When rhombohedral ZnIn4P4S (space group R3m) is calculated with MS1, the electron effective mass is 0.10 m0.
When monoclinic InSnI2Br (space group Cm) is calculated with HSE06 hybrid DFT, the mean nearest-neighbor distance d_NN(I) is 3.152 Å and the mean nearest-neighbor distance d_NN(Br) is 2.858 Å.
When rhombohedral ordered Hg0.2Zn0.8S0.4Te0.6 (space group R3m) is calculated with MACE-MPA-0 (machine-learned potential), the V/N is 27.1 Å³ per atom.
When cubic LaPdP (space group F-43m) is calculated with SCAN+rVV10, the formation energy per atom is -1.12 eV atom⁻¹.